Simulation summary

| Crystal | Symmetry | System | Functional | Average volume per atom [A^3/atom] |
|---|---|---|---|---|
| Zr2TiNiSi4 | Pm | -3% uniaxial strain along [010] | DFT-PBE | 15.5 |
| TiTaRuAg | F-43m | at 2 GPa | DFT-PBE | 16.3 |
| cubic BaMoO3 | - | - | MACE-MPA-0 (machine-learned potential) | 14.3 |
| 1T-HfSe2 | - | at 2 GPa | PBE+D3(BJ) | 23.0 |